First-principles data

With r2SCAN+rVV10, we obtain for a (110)-oriented surface of Mg2CaSe3 [I4/mmm, #139] a surface energy γ of 0.47 J m-2. Calculations on Mn2GeSe5 [Pm] with r2SCAN+rVV10 (remark: the magnetic order is undecided) yield a net spin moment of 0.77 μ_B/atom.